Calculated properties

Sc substituting for In in B1 indium arsenide (substituted fraction x = 1/16) was studied in r²SCAN+SOC, where its mean density of states in a window of roughly ±0.4 eV centred on E$_F$ equals 0.488 states/eV per atom. trigonal CO$_2$Zr$_6$(10$\bar{1}$0) [P$\bar{3}$1m, No. 162] (slab thickness = 9.7 Å) was studied in hybrid DFT (HSE06) (remark: doubtful: it includes the strain energy of another functional's geometry), where its E$_{surf}$ equals 1.64 J m⁻².